{"compound": "BaSrAg2P2", "space_group": "P-3m1", "method": "r2SCAN+SOC", "remark": "The undoped crystal's own electrons and holes change the coefficient by 10 μV/K or more up to 10¹⁹ per cm³ at 600 K and up to 10¹⁹ at 900 K, and the second set's often at heavier doping and lower temperature too. Those values hang on the gap, and on giving electrons and holes the same relaxation time. r2SCAN usually makes a gap too narrow. HSE06 gives these bands a gap of 0.72 eV", "undoped carriers of each sign (300 K) [per cm³]": 1.5e+16, "undoped carriers of each sign (600 K) [per cm³]": 1.8e+18, "undoped carriers of each sign (900 K) [per cm³]": 1.2e+19}
{"compound": "CuInTiS4", "space_group": "Imma", "method": "HSE06+SOC", "undoped carriers of each sign (300 K) [per cm³]": 1.6e+14, "undoped carriers of each sign (600 K) [per cm³]": 1.8e+17, "undoped carriers of each sign (900 K) [per cm³]": 3e+18}
{"compound": "Ag2GeS3", "space_group": "Imm2", "method": "r2SCAN+SOC", "remark": "The undoped crystal's own electrons and holes change the coefficient by 10 μV/K or more up to 10¹⁹ per cm³ at 300 K, up to 10²⁰ at 600 K and up to 10²⁰ at 900 K, and the second set's often at heavier doping and lower temperature too. Those values, of which some even have their sign reversed, hang on the gap, and on giving electrons and holes the same relaxation time. r2SCAN usually makes a gap too narrow. HSE06 gives these bands a gap of 0.80 eV", "undoped carriers of each sign (300 K) [per cm³]": 4.5e+17, "undoped carriers of each sign (600 K) [per cm³]": 5.7e+18, "undoped carriers of each sign (900 K) [per cm³]": 2.1e+19}
{"compound": "Li2La2Si3", "space_group": "Cmcm", "method": "HSE06+SOC", "undoped carriers of each sign (300 K) [per cm³]": 1.5e+20, "undoped carriers of each sign (600 K) [per cm³]": 2.3e+20, "undoped carriers of each sign (900 K) [per cm³]": 3.4e+20}
{"compound": "tricesium bismuthide", "space_group": "Fm-3m", "method": "r2SCAN+SOC", "remark": "The undoped crystal's own electrons and holes change the coefficient by 10 μV/K or more up to 10¹⁸ per cm³ at 600 K and up to 10¹⁹ at 900 K, and the second set's often at heavier doping and lower temperature too. Those values, of which some even have their sign reversed, hang on the gap, and on giving electrons and holes the same relaxation time. r2SCAN usually makes a gap too narrow. HSE06 gives these bands a gap of 0.54 eV", "undoped carriers of each sign (600 K) [per cm³]": 9e+16, "undoped carriers of each sign (900 K) [per cm³]": 1.3e+18}
{"compound": "CsPbBr3", "space_group": "P4/mbm", "method": "r2SCAN+SOC", "undoped carriers of each sign (600 K) [per cm³]": 1.8e+14, "undoped carriers of each sign (900 K) [per cm³]": 1.3e+16}
{"compound": "Ti2Pt2InSb", "space_group": "I-42d", "method": "r2SCAN+SOC", "remark": "The undoped crystal's own electrons and holes change the coefficient by 10 μV/K or more up to 10¹⁸ per cm³ at 600 K and up to 10¹⁹ at 900 K, and the second set's often at heavier doping and lower temperature too. Those values hang on the gap, and on giving electrons and holes the same relaxation time", "undoped carriers of each sign (600 K) [per cm³]": 1.2e+17, "undoped carriers of each sign (900 K) [per cm³]": 4.2e+18}
{"compound": "ordered ZnSn0.5Si0.5N2", "space_group": "Pmn21", "method": "r2SCAN+SOC", "undoped carriers of each sign (900 K) [per cm³]": 3.1e+15}